{"formula": "orthorhombic BiTi₈O₇(010)/orthorhombic PbCl₂(001) junction", "xc": "r²SCAN+rVV10", "remark": "this method failed a lab check: work of separation", "interface separation energy [J m-2]": 0.701}
{"formula": "tetragonal RuO₂(110)/cubic CdF₂(110), coincidence cell 2", "xc": "r²SCAN+rVV10 with HSE06 band edges", "remark": "this method failed a lab check: a barrier's change between two metals on one substrate", "electron barrier height [eV]": 0.468, "hole barrier height [eV]": 4.76}